First-principles data

| Crystal | Symmetry | Case | Method | Remark | Result |
|---|---|---|---|---|---|
| HCOOH adsorbed on Rh(111) | - | - | detailed balance with unit sticking on rev-vdW-DF2 | this method missed its lab check on binding energies; some starts fell apart, so it may be short-lived | log10 of the desorption rate constant in s⁻¹ at 200 °C 9.0; log10 of the desorption rate constant in s⁻¹ at 300 °C 10.2; log10 of the desorption rate constant in s⁻¹ at 400 °C 11.1 |
| In-Ga-O in the amorphous phase (In:Ga at. ratio 1:1) | - | In atom (bonded to 6 O at 2.13 to 2.25 Å), defect-free quenched configuration #3 | r2SCAN with semicore states | such values missed their lab check, which had only other elements; a learned potential made the glass | ¹¹⁵In NQCC (C_Q) -110 MHz |
| GaSb (gallium antimonide) | F-43m | 1/2[1-10](111) slip, shuffle set, 3% tensile strain normal to the slip plane, including work against the constant normal stress | PBEsol on r2SCAN geometries | not checked against measurements | unstable stacking-fault energy, also relaxed sideways 792 mJ/m² |
| Cu3Au-type TiIr3 | - | cell and coordinates from the r²SCAN meta-GGA | GGA-PBEsol | - | ρ₀λ product (constant mean free path approximation) 7.73 ×10⁻¹⁶ Ω m² |
| Si nitride Si-N bond cleavage by F⁻ (Si(OH)3-NH2 cluster, water as solvent) | - | associative pathway, 3 additional explicit waters, etchant concentration 1 mol/L | ωB97M-V/C-PCM//B3LYP-D4 | this method missed its lab check | complexation free energy at 25 °C (reactant complex minus separated reactants) 11.1 kJ/mol; Gibbs free energy of the first transition state (Si-F bond formation) relative to the separated reactants at 25 °C 40.8 kJ/mol; ΔG(INT1, adduct) at 25 °C relative to separated reactants 26.7 kJ/mol; Gibbs energy ΔG of transition state 2 (transfer of hydrogen) relative to the infinitely separated reactants at 25 °C 40.5 kJ/mol; relative Gibbs energy of the adduct INT2 (25 °C, separated reactants as zero) 22.9 kJ/mol; Gibbs free energy of TS3 (H transfer) relative to the separated reactants at 25 °C 33.3 kJ/mol |
| non-crystalline SiO2 with 4.1 surface OH groups per square nanometer | - | reaction O-H* + MoO2Br2 → O-MoO2Br* + HBr, 1.45 nm² surface unit cell, gas-phase pressure of 10 Pa | transition-state theory on ωB97M-V//r2SCAN+rVV10 | r2SCAN+rVV10 missed its lab check on sticking probabilities; one patch of a glass that a learned potential made; the slab has a lower form | log10(r_net / s⁻¹) per site at 150 °C, competing reactions neglected -1.0; log10(r_net / s⁻¹) per site at 250 °C, competing reactions neglected -1.1; log10(r_net / s⁻¹) per site at 350 °C, competing reactions neglected -1.1; log10(r_net / s⁻¹) per site at 450 °C, competing reactions neglected -1.1 |
| P substituting for Al at the Σ7 (321)[-111] symmetric tilt grain boundary in CsCl-type NiAl | - | 3.26 solute atoms per nm² | PBEsol + Landauer transport | the same calculation in r2SCAN missed its lab check on pure metals' clean boundaries; may not be converged | RA_doped − RA_clean 0.149 fΩ m²; resistance–area product (RA) 0.858 fΩ m²; ⟨R⟩, average electron reflection probability 47.4 %; areal Landauer conductance 0.5523 ×10¹⁵ S/m² |
| transition state of the gas-phase protolysis Ni(acac)2 + N2H4 → Ni(NH2NH)(acac) + Hacac | - | singlet path, step 1 of 2; Hacac: acetylacetone (enol), acac: acetylacetonate | ωB97X-D3(BJ) | spin-contaminated | absolute frequency of the imaginary mode 70 cm^-1; Hirshfeld partial charge summed over the first reactant's atoms -0.32 e; magnitude of the net spin population on the first reactant's atoms 0.04 |
| H-passivated Si(100)-2×1 surface made up of H–Si–Si–H dimers | - | band of the bend of SiH bonded to three Si (4 modes per cell) at the reacting site after the step Si-H* + Si(nPr)Cl3 → Si-Si(nPr)Cl2* + HCl, cell area 1.2 nm² | rev-vdW-DF2 | the product may have lower forms | intensity-weighted centroid of the harmonic frequencies 599 cm^-1 |
| reaction CHCHC(CHC)CHC* + O* → CCHC(CHC)CHC* + OH* on the Co(0001) surface | - | - | r2SCAN+rVV10//rev-vdW-DF2 | the same calculation in rev-vdW-DF2 missed its lab check; its magnetic state may differ from rev-vdW-DF2's | transition-state energy relative to the separately adsorbed reactants 1.22 eV |
| amorphous InGaZnO4 of low density (5.53 g/cm³) | - | O atom (of a hydroxyl; neighbours Zn at 2.03 Å (which has 4 O), Zn at 2.05 Å (4 O), In at 2.47 Å (6 O); H at 0.968 Å; 0.97 Å from the defect) at interstitial H (charge +1; as a hydroxyl; nearest metals Zn at 2.5 Å, Zn at 2.5 Å, In at 2.8 Å, Zn at 3.4 Å and In at 3.5 Å) | HSE06 on r2SCAN geometries | such values missed their lab check; a learned potential made the glass | nuclear quadrupole coupling constant C_Q of ¹⁷O -6.75 MHz; electric-field-gradient (EFG) asymmetry η 0.35 |
| otherwise H-covered Si(001)-2×1, with one Ga atom just under the site | - | reaction Si2H6(g) → SiH3* + SiH3* (dissociative adsorption) at the two atoms of one dimer (bare Si and bare Si), 2.36 nm² cell | RPBE//r2SCAN+rVV10 | r2SCAN+rVV10 missed its lab check on barriers | energy barrier measured from the adsorbed state 0.39 eV; ΔE_TS with reactants at infinite separation as reference 0.71 eV; reverse barrier 2.02 eV; overall barrier height, largest energy difference between any state and a later, higher one 0.71 eV |
| bare Si0.5Ge0.5(100)-p(2×2) with asymmetric dimers | - | one impact of a neutral 25 eV Ar atom, incident along the normal, on a line that passes 0.80 Å from Ge at the top and 1.81 Å from Ge 1.5 Å below the top, slab at 0 K | r2SCAN molecular dynamics | not checked against measurements; a longer run might end differently; one trajectory, not a mean | number of the slab's bonds left broken (between the atoms that remain, after relaxing) 4; number of new bonds in the slab (between the atoms that remain, after relaxing) 4 |
| delta-TaN | Fm-3m | r2SCAN structure | r2SCAN + Boltzmann transport with a constant mean free path | not checked against measurements; the lattice has imaginary phonons at 295 K in one or more functionals | transverse orbital magnetoresistance Δρ/ρ at Bλ = 100 T nm (averaged over three axes) 1.6 %; transverse orbital magnetoresistance Δρ/ρ at Bλ = 1000 T nm (averaged over three axes) 26 %; ordinary (orbital) longitudinal magnetoresistance averaged over three axes at a field–mean-free-path product of 100 T nm 0.37 %; ordinary (orbital) longitudinal magnetoresistance averaged over three axes at a field–mean-free-path product of 1000 T nm 6.4 % |
| interstitial Rh impurity in hydrogenated silicon nitride dielectric (amorphous SiN:H, [H] = 20 at.%) | - | q = +3, midgap Fermi level, mean over the most stable site in each supercell | r²SCAN | not checked against measurements; the glass is a bond-switching model; the glass settled further in some cells; the guest binds to a flaw of the glass in some cells | solution energy relative to bulk Rh 6.57 eV; incorporation energy relative to an isolated Rh atom 1.16 eV |
| gas-phase dissociative electron attachment e⁻ + Fe(CO)3(NCMe) → Fe(CO)3⁻ + MeCN | - | NCMe: acetonitrile | PBE0-D3(BJ)//ωB97X-D3(BJ) | not checked against measurements; a ground state's spin is unsure | 0 K thermochemical limit for the reaction -0.34 eV |
| amorphous In-Ga-Zn-O (In:Ga:Zn = 4:2:3) | - | In atom (bonded to 5 O; to 6 O without the defect; 2.87 Å from the defect) at interstitial H (charge -1; as a hydroxyl; nearest metals In at 2.3 Å, Zn at 2.5 Å, In at 2.6 Å, Zn at 2.8 Å and In at 2.9 Å) | LAK on r2SCAN geometries | such values missed their lab check, which had only other elements; a learned potential made the glass; metals trap two of the electrons, and in HSE06 such forms are almost never as stable as charge +1; includes a lasting rearrangement of the glass | ¹¹⁵In NQCC (C_Q) 147 MHz |
| MgCp2 adsorbed on bare β-Ga2O3(010) | - | 0.73 intact molecules per nm² | r2SCAN+rVV10 | not checked against measurements; partly dissociated, with a bond stretched by over 18%; the surface is metastable, as it has a lower form | adsorption energy E_ads (negative = exothermic) -3.30 eV |
| Ga-Zn-O in the amorphous phase (Ga:Zn at. ratio 5:1) | - | O atom (bonded to 2 Ga and 1 Zn; 3.11 Å from the defect) at interstitial H (charge -1; as H on metal; nearest metals Zn at 1.7 Å, Ga at 1.7 Å, Zn at 3.1 Å, Ga at 3.2 Å and Zn at 3.2 Å) | LAK on r2SCAN geometries | such values missed their lab check; a learned potential made the glass; usually not the lowest form at this charge; includes a lasting rearrangement of the glass | nuclear quadrupole coupling constant C_Q of ¹⁷O 4.37 MHz |
| tetragonal (P42/nmc) Hf0.5Zr0.5O2 with Y on 6.25% of the cation sites and compensating vacancies on 1.56% of the O sites | - | clamped to the polar phase's (111) plane at +2% biaxial strain, in its own lowest orientation, one quasi-random Hf15Zr15Y2O63 cell | HSE06 on r2SCAN+rVV10 geometries | not checked against measurements; the tetragonal cell is distorted, and is tetragonal only on average | theoretical band gap (counting any defect levels) 5.48 eV |
| gas-phase reaction SbH2(NCO) → SbH2 + NCO | - | - | r2SCAN-D4//PBE0-D3(BJ) | not checked against measurements | DH_298 (bond dissociation enthalpy) 298.8 kJ/mol |
| third transition state in the aqueous cleavage of the B-N bond of B(OH)2-NHSiH3 (a cluster model of SiBN) by F⁻ | - | 3 further explicit waters, etchant at 1 mol/L, associative path; at this point: H transfer | B3LYP-D4/C-PCM | - | B(central)–N(leaving) bond length 1.676 Å; imaginary-mode frequency ν_i (magnitude) 868 cm^-1 |
| Cu | Fm-3m | Fe substituting for Cu at the unstable stacking fault for 1/6[11-2] slip on (111) | r²SCAN | - | Bader charge of Fe at the site nearest the fault plane 0.43 e; nearest-neighbor distance of Fe on the site nearest the fault plane 2.482 Å; Bader charge of Fe far from the fault 0.42 e; d_NN(Fe) far from the fault 2.536 Å; relaxation volume at a bulk-like site far from the fault plane 1.3 Å³ |
| short-circuited TiN(111)/Hf0.5Zr0.5O2(001)/TiN(111) capacitor with a polar Pca2_1 film and Ti-terminated electrodes | - | 8 cation planes thick, ordered alloy, rock-salt TiN strained to fit the film, abrupt single-domain model, polarization counted from cubic fluorite, polarized from bottom to top, with one O vacancy between cation planes 7 and 8 from the bottom, on a site that is fourfold in the bulk, one per 79 Å², neutral cell, planes counted from the interface that the polarization points away from | r2SCAN+rVV10 | not checked against measurements; the film became distorted at an interface | mean net Bader charge on the cations of cation layer 1 2.19 e; mean net Bader charge on the cations of cation layer 2 2.67 e; mean net Bader charge on the cations of cation layer 3 2.67 e; mean net Bader charge on the cations of cation layer 4 2.67 e; mean net Bader charge on the cations of cation layer 5 2.67 e; mean net Bader charge on the cations of cation layer 6 2.64 e |
| amorphous In-Ga-Zn oxide (In:Ga:Zn = 2:1:2) | - | Zn atom (bonded to 3 O; to 4 O without the defect; 2.59 Å from the defect) at an O vacancy holding two H (charge 0; as two H on metals; the missing O was bonded to 2 In and 2 Zn; nearest metals In at 2.2 Å, In at 2.2 Å, Zn at 2.6 Å, Zn at 3.1 Å and In at 3.7 Å) | HSE06 on r2SCAN geometries | such values missed their lab check; a learned potential made the glass; the sign means little, as η is near 1 | ⁶⁷Zn NQCC (C_Q) -44.6 MHz |
| gas-phase reaction WO2Cl2 → WO2Cl + Cl | - | - | r2SCAN+rVV10//PBE0-D3(BJ) | - | Δ_rH(298 K) 458.1 kJ/mol |
| clean (110) facet of W | - | reaction Hf(OtBu)4 → C16H35HfO4* + H* (by C-H scission; Hf(OtBu)4 = tetrakis(tert-butoxo)hafnium) at a full inhibitor layer of acetylacetone (enol) (bound by Hacac → C5H7O2* + ½ H2; 2.7 per nm²), less one molecule per cell,, 1.48 nm² supercell | optB88-vdW//r2SCAN+rVV10 | not checked against measurements | ΔE‡ relative to the separated reactants -0.54 eV; transition-state energy difference between the inhibited and uninhibited surfaces (inhibited − uninhibited, each at its best site) 1.81 eV; reaction energy with the products still adsorbed, referenced to the separated reactants -1.31 eV |
| CuAl2 intermetallic | I4/mcm | Cu self-interstitial, most stable open-site configuration found, dumbbells excluded | PBEsol + dilute-defect thermodynamics | not checked against measurements | apparent defect formation energy at 300 °C, stoichiometric composition 1.21 eV; effective defect formation energy E_f,eff from the local Arrhenius slope of concentration at 300 °C, off-stoichiometric with 0.2 at.% excess Al 1.67 eV; effective defect formation energy E_f,eff from the local Arrhenius slope of concentration at 300 °C, off-stoichiometric with 0.2 at.% excess Cu 0.76 eV |
| dissociative attachment process e + IrF(CO) → F⁻ + Ir(CO) in the gas phase | - | - | r2SCAN-D4//ωB97X-D3(BJ) | not checked against measurements | 0 K thermochemical limit for the reaction 1.05 eV |
| CuInP2S6-type monolayer of CuInP2Se6 | - | in a form with no polar shift, on its own relaxed lattice | LDA | not checked against measurements | energy difference from the polar phase 45.78 meV per 10-atom cell |
| the gas-phase reaction SnCl2(NMe2)2 → SnCl2(NMe2) + NMe2 | - | - | a collision-limit estimate on PBE0-D3(BJ) | not checked against measurements | log10 of an upper bound on the high-pressure rate constant in s⁻¹ at 200 °C -0.7; log10 of an upper bound on the high-pressure rate constant in s⁻¹ at 300 °C 3.0; log10 of an upper bound on the high-pressure rate constant in s⁻¹ at 400 °C 5.7 |
| Ru | P63/mmc | under a constant hydrostatic pressure of 8 GPa, in tension along [0001], other stresses relaxed, stress and strain counted from the hydrostatic state | RPBE | past the first instability in r2SCAN | true tensile stress at 10% strain 43.2 GPa; true tensile stress at 12.5% strain 48.9 GPa; true tensile stress at 15% strain 52.0 GPa; true tensile stress at 17.5% strain 52.8 GPa; true tensile stress at 20% strain 52.6 GPa; true tensile stress at 22.5% strain 52.0 GPa |